First-principles data

A surface Hf atom (bonded to 6 O, and to N of the adsorbate; 1.5 Å below the adsorbate-free surface's top heavy atom) beside intact adsorbed trimethyl(pyrrolidino)silane on monoclinic HfO2(-111) hydroxylated to 2.3 bridged and 2.3 terminal OH groups/nm² (coverage 0.76 per nm²) was studied in HSE06 ΔSCF on r²SCAN+rVV10 geometries (remark: its lab check passed, but had no case like this; less sure for a transition metal in a compound), where its core-level Hf 4f7/2 binding-energy shift (relative to the substrate's own line) equals 0.24 eV.
Within r²SCAN ΔSCF on r²SCAN+rVV10 geometries, a Hf atom (in C9H17HfN2; bonded to 2 N and 5 C, and to O of the surface) of the adsorbed product of the step O-H* + HfCp(NMe2)3 → O-Hf(C5H5)(NMe2)2* + HNMe2 on silanol-terminated SiO2 (α-cristobalite, (101) face) with 4.9 single ≡Si–OH sites per nm² (coverage 0.61 per nm²) (remark: not checked against measurements; the product may have lower forms; less sure for a transition metal in a compound) is found to have a core-level Hf 4f7/2 binding-energy shift (relative to Hf bonded to 3 N and 5 C in gaseous HfCp(NMe2)3) of 0.89 eV, an initial-state part of the Hf 4f7/2 shift (relative to Hf bonded to 3 N and 5 C in gaseous HfCp(NMe2)3) of 1.29 eV and a final-state (screening) part of the Hf 4f7/2 shift (relative to Hf bonded to 3 N and 5 C in gaseous HfCp(NMe2)3) of -0.40 eV.